formula; space group; functional; result
Zr4CuC2N; R-3m, no. 166; r2SCAN; maximum ρλ over the transport axes 19.0 ×10⁻¹⁶ Ω m²
MnFeSi4; P4/mmm, no. 123; r2SCAN; "maximum ρλ over the transport axes 60.1 ×10⁻¹⁶ Ω m²; transport spin polarisation -15 %"
Y5Pd4Pt; P4/mmm, no. 123; r2SCAN; maximum ρλ over the transport axes 11.3 ×10⁻¹⁶ Ω m²
LaCoNi2; R-3m; r2SCAN; maximum ρλ over the transport axes 24.8 ×10⁻¹⁶ Ω m²
Sc3Ni2Ru; P4/mmm; r2SCAN; maximum ρλ over the transport axes 12.2 ×10⁻¹⁶ Ω m²
Pd6Au3Al; P2_1/m, no. 11; r2SCAN; maximum ρλ over the transport axes 16.3 ×10⁻¹⁶ Ω m²
Sr6RhAu2; P2_1/c, no. 14; r2SCAN; maximum ρλ over the transport axes 69.5 ×10⁻¹⁶ Ω m²
K7AuH5; Cmcm, no. 63; r²SCAN+rVV10; maximum ρλ over the transport axes 460 ×10⁻¹⁶ Ω m²
VCrB; Pnma, no. 62; r2SCAN; maximum ρλ over the transport axes 18.4 ×10⁻¹⁶ Ω m²
HfV6P4; P-6m2, no. 187; r2SCAN; "maximum ρλ over the transport axes 32.4 ×10⁻¹⁶ Ω m²; transport spin polarisation 7 %"
Sr3Pd2Bi3; Cmcm; r²SCAN+rVV10; maximum ρλ over the transport axes 57.6 ×10⁻¹⁶ Ω m²
Zn3InSb3; R-3, no. 148; r²SCAN+rVV10; maximum ρλ over the transport axes 38.1 ×10⁻¹⁶ Ω m²
Sr3NiSn3; C2/m, no. 12; r2SCAN; maximum ρλ over the transport axes 64.4 ×10⁻¹⁶ Ω m²
La2MgRh4As3; P-4m2, no. 115; r2SCAN; maximum ρλ over the transport axes 32.0 ×10⁻¹⁶ Ω m²
Ca2Cu7In12; P-3, no. 147; r2SCAN; maximum ρλ over the transport axes 22.1 ×10⁻¹⁶ Ω m²
Sc2PdGa3; Fmmm; r2SCAN; maximum ρλ over the transport axes 23.8 ×10⁻¹⁶ Ω m²
Co2Rh4Pt3; C2/m, no. 12; r2SCAN; "maximum ρλ over the transport axes 11.5 ×10⁻¹⁶ Ω m²; transport spin polarisation -2 %"
Mg2Pd4Pt2B; I4/mmm, no. 139; r2SCAN; maximum ρλ over the transport axes 17.5 ×10⁻¹⁶ Ω m²
La2Au3ZnIn4; P-4m2, no. 115; r2SCAN; maximum ρλ over the transport axes 21.7 ×10⁻¹⁶ Ω m²
Pt3AuB; C2/m; r2SCAN; maximum ρλ over the transport axes 15.2 ×10⁻¹⁶ Ω m²
Ca2CuSi; P2_1/m, no. 11; r2SCAN; "maximum ρλ over the transport axes 75.8 ×10⁻¹⁶ Ω m²; transport spin polarisation -13 %"
K2Au3; Immm, no. 71; r2SCAN; maximum ρλ over the transport axes 60.3 ×10⁻¹⁶ Ω m²
Ni6Zn5In; Immm, no. 71; r2SCAN; maximum ρλ over the transport axes 14.9 ×10⁻¹⁶ Ω m²
GdCuSb2; P4/nmm, no. 129; r2SCAN; maximum ρλ over the transport axes 64.9 ×10⁻¹⁶ Ω m²
Sr3Pd2Au9; Immm, no. 71; r2SCAN; maximum ρλ over the transport axes 34.2 ×10⁻¹⁶ Ω m²
Sc3Zr3RuBi2; P-62m; r2SCAN; maximum ρλ over the transport axes 28.3 ×10⁻¹⁶ Ω m²
Pd5Zn; Cmmm; r2SCAN; "maximum ρλ over the transport axes 12.4 ×10⁻¹⁶ Ω m²; transport spin polarisation 10 %"
BaPdAgSb2; I-4m2, no. 119; r²SCAN+rVV10; maximum ρλ over the transport axes 23.3 ×10⁻¹⁶ Ω m²
Nb3S4; C2/m, no. 12; r2SCAN; maximum ρλ over the transport axes 488 ×10⁻¹⁶ Ω m²
SrCr3(BO3)4; R32, no. 155; r²SCAN+U; "maximum ρλ over the transport axes 106 ×10⁻¹⁶ Ω m²; transport spin polarisation 100 %"
Ni4Cu5; I4/mmm; r2SCAN; maximum ρλ over the transport axes 15.5 ×10⁻¹⁶ Ω m²
RuPd3As2; Ibam, no. 72; r2SCAN; maximum ρλ over the transport axes 57.6 ×10⁻¹⁶ Ω m²